DFT results

crystal  system  theory  calculated smallest valence-to-conduction band gap at the same k-point [eV]
InGaSeTe  freestanding sheet, two layers, parallel, Se over a hollow  PBE+D3(BJ)  0.207
GeSb2STe3  freestanding sheet  DFT (LDA)  0.462
PtS2  freestanding sheet, two layers, parallel, S over Pt  DFT-PBE  1.437
ZrSSe  sheet, two layers, turned 180°, S over Zr  HSEsol  1.863
InGaSSe  freestanding sheet, two layers, parallel, Se over S  HSE06+D3(BJ)  2.290
Sb2Se2Te  freestanding sheet, two layers, parallel, Se over Se  hybrid DFT (HSE06)  1.122
BiSbSe2Te  sheet, two layers, parallel, Se over Sb  HSEsol  1.061
InGaSe2  freestanding sheet, two layers, parallel, Se over a hollow  hybrid DFT (HSE06)  1.848
GaS  freestanding sheet, two layers, parallel, S over S  HSE06@PBE  3.399
WSSe  freestanding sheet, two layers, turned 180°, Se over S  LDA (VWN)  1.172
MoS2  freestanding sheet  LDA+SOC  1.706
GeSb2Te4  freestanding sheet  rev-vdW-DF2  0.556